Simulation summary

aqueous cleavage of the Si-O bond of Si(OSi(OH)3)2(OH)-OSi(OH)3 (a cluster model of SiO2) by F⁻, plus 3 explicit H2O, etchant conc. 1 M, proceeding associatively by r²SCAN-D4/SMD//B3LYP-D4 (remark: this method missed its lab check; the change with temperature is unreliable) => log10 of the per-bond transition state theory rate in s⁻¹ at 80 °C in 1 M etchant 3.5
the aqueous cleavage of the Si-O bond of Si(OSiH3)2F-OSiH3 (a cluster model of SiO2) by OH⁻, 3 further explicit waters, etchant at 1 mol/L, associative path by r²SCAN-D4/SMD//B3LYP-D4 (remark: this method missed its lab check; the change with temperature is unreliable) => log10 of the per-bond transition state theory rate in s⁻¹ at 80 °C in 1 M etchant 5.4
the aqueous cleavage of the Ge-H bond of GeH3-H by HF, 3 further explicit waters, etchant at 1 mol/L, direct path with no adduct by r²SCAN-D4/SMD//B3LYP-D4 (remark: this method missed its lab check; the change with temperature is unreliable; ωB97M-V's barriers for Ge and SiGe are far above those from measured etch rates) => log10 of the per-bond transition state theory rate in s⁻¹ at 80 °C in 1 M etchant -6.8
Ge-H scission by H2O (aq., Ge(SiH<sub>3</sub>)<sub>3</sub>-H cluster for SiGe), model with 3 extra explicit waters, reacting directly in pure water without forming an adduct by LC-ωPBE-D3(BJ)/SMD//B3LYP-D4 (remark: this method missed its lab check; the change with temperature is unreliable; ωB97M-V's barriers for Ge and SiGe are far above those from measured etch rates) => log10 of the Eyring rate constant per bond (s⁻¹) in pure water at 80 °C -17.8, log10 of the Eyring rate constant per bond (s⁻¹) in pure water at 160 °C -13.5